Calculated properties

| crystal | case | theory | remark | quadrupole coupling C_Q of ¹⁷O [MHz] |
|---|---|---|---|---|
| low-density non-crystalline InGaZnO4 (mass density 5.53 g/cm³) | O atom (bonded to 3 Ga; 2.76 Å from the defect) at an O vacancy (charge 0; the missing O was bonded to 1 In and 2 Ga; nearest metals Ga at 1.6 Å, In at 1.7 Å, Ga at 2.5 Å, Zn at 3.0 Å and Ga at 3.5 Å) | LAK on r2SCAN geometries | such values missed their lab check; a learned potential made the glass | 4.64 |